{"compound": "BaSrNCl", "space_group": "P2_1/m", "method": "PBEsol, of the electrons alone", "refr. index": 2.260, "n_max − n_min": 0.156}
{"compound": "ordered PaSb0.5P0.5", "space_group": "R-3m", "method": "r2SCAN", "average volume per atom [Å^3/atom]": 25.4}
{"compound": "La2ThO4Te", "space_group": "P4/nmm", "system": "temperature: 300", "method": "r2SCAN", "r2SCAN-BTE phonon thermal conductivity at 300 K, maximised over all directions [W/m·K]": 8.19, "r2SCAN phonon thermal conductivity κ_ph in the direction of poorest heat conduction at 300 K [W/m·K]": 1.91, "lattice thermal conductivity anisotropy κ_max/κ_min at 300 K (r2SCAN)": 4.3, "direction-averaged phonon thermal conductivity of the isotopically pure crystal at 300 K from the Boltzmann transport equation with r2SCAN [W/m·K]": 6.17, "mean phonon Γ/ω (r2SCAN, 300 K) [%]": 1.9, "four-phonon (4ph) share of scattering among the phonons responsible for heat transport at 300 K from the Peierls–Boltzmann equation in r2SCAN [%]": 7}
{"compound": "Sc3MgO", "space_group": "Pm-3m", "method": "PBEsol", "ρ(300 K) [μΩ cm]": 24.4}